First-principles data

Calculations on NiPtCo₆ (C2/m) (uniaxially strained by +1.2% along [100]) with PET-OMat-S (machine-learned potential) yield a volume per atom of 11.6 Å^3/atom.
With MS0, we obtain for ordered In₀.₈Al₀.₂P₀.₈Sb₀.₂ (Imm2) a median of the optical transition energies of 4.293 eV.
With GGA-PBEsol, we obtain for RhW₅Ti₆ (Immm) a ΔE_f of -0.11 eV/atom.
With DFT-LDA, we obtain for SnZn₂Ni₄Fe (P4/mmm) (remark: not the ground state) a net magnetization of 0.41 μ_B/atom.
In the lab, Xe (solid, Fm-3m) shows a band gap of 9.28 eV (exciton absorption spectrum). With HSE06+D3, we obtain for xenon (Fm-3m) a theoretical smallest valence-to-conduction band gap at the same k-point of 7.383 eV and a median of the optical transition energies of 11.57 eV.
Calculations on Pd₃PtMg₂ (Cmmm) ((001)-plane biaxial strain: +2.25%, cell clamped out of plane) with HSE yield a N(E) within ~0.2 eV of E_F of 0.285 states/eV per atom, a strain energy of 12.46 meV/atom and a mean in-plane stress σ_∥ (positive = tensile) of 5.444 GPa.
With GGA-PBEsol, we obtain for SnLi₂MgS₄ (P-42m) a ΔE_f of -1.05 eV/atom.
Calculations on CaMn2O5 (Pmmn) (on the lattice of CaV2O5) with r²SCAN yield a net magnetization of 0.75 μ_B/atom.
Calculations on ZrCrP (Pnma) with HISS yield a N(E) within ~0.4 eV of E_F of 0.237 states/eV per atom and a largest on-site spin moment of 3.508 μ_B.
With BLYP, we obtain for Ba2CaTaO6 (C2/m) (-1% biaxial strain in the (001) plane) a N(E) within ~0.2 eV of E_F of 0.952 states/eV per atom.
With GGA-PBEsol, we obtain for LiHg2TlSe4 (I-42m) (remark: without LO-TO splitting) a highest Γ-point phonon frequency of 340 1/cm.
With PET-OMat-S (machine-learned potential), we obtain for OsBaN₃ (Pmc2₁) (remark: without LO-TO splitting) a highest Γ-point phonon frequency of 1835 1/cm.